DFT results

crystal, symmetry, system, method, remark, result
hexagonal rubidium copper selenide Rb₅CuSe₃, #189, -, PET-OMat-S (machine-learned potential), -, lowest optical phonon frequency at Γ (imaginary shown as negative) 24.46 cm⁻¹
thortveitite-type Mg₂As₂O₇, -, uniaxial [100] strain of -1.6%, PBEsol, -, lowest optical phonon frequency at Γ (imaginary shown as negative) -102.9 cm⁻¹; average electronic part of the relative permittivity 3.252; zero-frequency electronic refractive index (directional average) 1.803
zinc-blende GaSb, F-43m, +1.6% biaxial strain in the (110) plane, PBE+D4, "doubtful: the pseudopotential, basis or grid may have caused an error", lowest optical phonon frequency at Γ (imaginary shown as negative) 220.2 cm⁻¹
tetragonal magnesium titanium oxide MgTiO₃, #140, -, MACE-MPA-0 (machine-learned potential), -, lowest optical phonon frequency at Γ (imaginary shown as negative) -265.6 cm⁻¹
orthorhombic intermetallic WMo, #65, -, PBEsol, -, lowest optical phonon frequency at Γ (imaginary shown as negative) 144.6 cm⁻¹
rhombohedral HgZnSTe, #160, -, PET-MAD-S 1.6 (machine-learned potential), -, lowest optical phonon frequency at Γ (imaginary shown as negative) 32.52 cm⁻¹
cuprite (Cu₂O), -, under biaxial strain of -1.2% in the (001) plane, MACE-MPA-0 (machine-learned potential), -, lowest optical phonon frequency at Γ (imaginary shown as negative) 54.46 cm⁻¹
tungsten telluride WTe₂, -, "free-standing 2D crystal, +0.8% in-plane uniaxial strain perpendicular to the shortest lattice vector", Stillinger-Weber (force field), -, lowest optical phonon frequency at Γ (imaginary shown as negative) 111.2 cm⁻¹
orthorhombic yttrium gallium nitride YGa₂N₃, #63, -, MACE-MPA-0 (machine-learned potential), -, lowest optical phonon frequency at Γ (imaginary shown as negative) -282.7 cm⁻¹
orthorhombic Al₃B₅Ge, #38, -, PET-MAD-S 1.6 (machine-learned potential), -, lowest optical phonon frequency at Γ (imaginary shown as negative) 79.17 cm⁻¹
rhombohedral Nb₂CSi, #166, -, PET-OMAD-S (machine-learned potential), -, lowest optical phonon frequency at Γ (imaginary shown as negative) 150.4 cm⁻¹
L10 NiFe, P4/mmm, -1.5% uniaxial strain along [001], EAM (force field), -, lowest optical phonon frequency at Γ (imaginary shown as negative) 392.4 cm⁻¹
orthorhombic tantalum niobium carbide Ta₃NbC₄, #25, -, PET-OMat-S (machine-learned potential), -, lowest optical phonon frequency at Γ (imaginary shown as negative) 86.61 cm⁻¹
alpha-GeTe, R3m, -, PBEsol, -, lowest optical phonon frequency at Γ (imaginary shown as negative) 77.99 cm⁻¹
trigonal indium gallium aluminum phosphide InGaAlP₃, #156, -, PET-OMat-S (machine-learned potential), -, lowest optical phonon frequency at Γ (imaginary shown as negative) 58.03 cm⁻¹
monoclinic SiSn, #15, under biaxial strain of +0.5% in the (001) plane, MACE-MPA-0 (machine-learned potential), -, lowest optical phonon frequency at Γ (imaginary shown as negative) 60.98 cm⁻¹